Compound	Case	Functional	Remark	Result
bare TiO2 rutile (110) surface	surface Ti atom (bonded to H and 5 O; 1.0 Å below the adsorbate-free surface's top heavy atom) beside the adsorbed product of the step H2 → H* + H* (H2 dissociates at a bond to H), 0.87 nm⁻² coverage	r²SCAN ΔSCF on r²SCAN+rVV10 geometries	the product may have lower forms; less sure, as electrons probably drifted into a level that the hole pulls down; less sure for a transition metal in a compound	Ti 2p3/2 relative binding energy (substrate line set to zero) -0.25 eV; final-state relaxation term in BE(Ti 2p3/2) − BE(substrate Ti 2p3/2) 0.17 eV
bare C54-TiSi2(001)	surface Ti atom (bonded to 8 Si, and to O of the adsorbate; level with the adsorbate-free surface's top heavy atom; one of 2 alike) beside intact adsorbed SO2, coverage 0.64 per nm²	PBEsol ΔSCF on r²SCAN+rVV10 geometries	its lab check passed, but had no case like this; the thin slab distorts; the surface is metastable, as it has a lower form; at best metastable, as a reacted form is lower	Ti 2p3/2 relative binding energy (substrate line set to zero) 0.51 eV